Computed values

BaSrCa2Bi2O (space group I4mm) was studied in HSE06 hybrid DFT, where its lowest optical phonon at the zone centre (negative if imaginary) equals 52.97 cm⁻¹.
In4AlBi4Sb (space group P1) was studied in DFT-LDA, where its density of states within about 0.4 eV of the Fermi level equals 0.091 states/eV per atom.
Within r2SCAN meta-GGA, Ti2MoNi (space group P4/mmm) is found to have an energy of formation of -0.27 eV/atom.
Within DFT (PBEsol), InSn (space group P4/mmm) is found to have a volume of 26.1 Å³/atom.
K3NbS4 (space group I-43m) was studied in DFT (PBEsol), where its mean electron mass equals 1.01 m_e.
Sc2TiN (space group Immm) (on the lattice of Sc2ZrN) was studied in DFT (PBEsol), where its mean distance to the nearest neighbour equals 2.197 Å and its mean distance from the Ti site to its 2 nearest neighbours equals 2.225 Å.
Within DFT (PBEsol), In2Te (space group R-3m) (at 2 GPa) (remark: without LO-TO splitting) is found to have a top optical phonon of 137 cm-1.
AcScTeO6 (space group P312) was studied in MACE-MPA-0+D3(BJ) (machine-learned potential), where its bulk modulus equals 124 GPa.
Within HSE06 hybrid DFT, lutetium vanadate (LuVO4) (space group P2/c) (remark: doubtful: it includes the strain energy of another functional's geometry) is found to have an energy relative to the I41/amd structure of 124.5 meV/atom.
HfTi2Cu2NiAl3 (space group Amm2) was studied in DFT (PBEsol), where its phonon-limited resistivity at 300 K equals 58.5 μΩ cm.
Within HISS+SOC, Ag2Cd2In2TeSe5 (space group P1) (on the lattice of Ag2Zn2In2TeSe5) (remark: doubtful: this method may have relaxed the cell to another structure than the given one) is found to have a theoretical band gap of 1.21 eV.
Ta3In3Al2 (space group P-62m) was studied in r2SCAN meta-GGA, where its energy of formation equals 0.08 eV/atom.